Compound  Space group  Case  Functional  Remark  Result
fcc Pt  -  -1.5% biaxial strain in the (001) plane  PET-OMAD-S (machine-learned potential)  -  E(ε) − E(0) 3.229 meV/atom; ⟨σ_∥⟩ (tension positive) -2.619 GPa
hexagonal AlNb3C2  P63/mmc, #194  +1% biaxial strain in the (0001) plane  GGA-PBEsol  -  volume per atom 13.4 A^3/atom
HfVMo2  P2/m  -  GGA-PBE  -  calculated bandgap 0.00 eV
Ca2TiVO6  P4/mmm  -  WC  -  spin polarization near E_F 43.53 %
rhombohedral Ni4PdCo2  R-3m, #166  +2.4% biaxial strain in the (0001) plane  GGA-PBE  -  a-axis lattice constant 2.615 Å; lattice constant c 42.70 Å; ρ_calc 9.039 g/cc; ⟨d_NN⟩ 2.489 Å; shortest Co nearest-neighbour distance 2.460 Å; longest Co–neighbour distance in the first coordination sphere 2.665 Å
pyrite-type MgTe2  -  -1.5% biaxial strain in the (111) plane  r2SCAN meta-GGA  -  calculated E_g^dir 1.353 eV
Ba2BiSbO6  R-3  +0.8% biaxial strain in the (10-10) plane  MACE-MPA-0 (machine-learned potential)  without LO-TO splitting  maximum zone-center phonon frequency (no LO-TO splitting) 660 1/cm
monoclinic MgSiO3  C2/m, #12  +1% biaxial strain in the (001) plane  GGA-PBEsol  -  longest Si–neighbour distance in the first coordination sphere 1.627 Å; (001) out-of-plane strain -0.809 %